DFT results

wurtzite-derived CdGeN$_2$ (110), outermost layer CdN, subsurface Cd; r2SCAN; outward relaxation of surface Cd atoms relative to the slab center 0.13 Å; outward relaxation of surface N atoms relative to the slab center 0.14 Å
CoPdPt$_2$O$_6$ (021) (space group No. 65), outermost layer 2 O, subsurface O; r2SCAN+U; outward relaxation of surface O atoms relative to the slab center 0.04 Å